formula, case, functional, remark, "log10 of the rate constant in s⁻¹ (once the molecule is beside the bond, 25 °C)", "log10 of the rate per bond in s⁻¹ (in equilibrium with the gas at 1 bar, 25 °C)"
amorphous GeSe2, "reaction Ge-Se + H2O → Ge-OH + H-Se of one molecule with one Ge-Se bond, at one 2.34 Å bond picked for a low transition state, with the attacked Ge bonded to 4 Se, and the leaving Se to 2 Ge at an angle of 103° to the bond", transition-state theory on r2SCAN+rVV10, "not checked against measurements; a learned potential made the glass; may be several orders of magnitude too high; the highest of 2 saddles; rough, as the saddle's unstable mode wasn't resolved; no tunnelling or back reaction", 7.1, -1.3